DFT results

Compound; Space group; Functional; Result
tetragonal Zr4Fe; I4/m; r²SCAN; D(EF) 1.13 per eV per atom
tetragonal MgIn15Bi4; P4/mmm; r²SCAN+rVV10; "real part ε1 of the complex permittivity for 633 nm light -31; dielectric loss factor ε″ at 633 nm wavelength 24"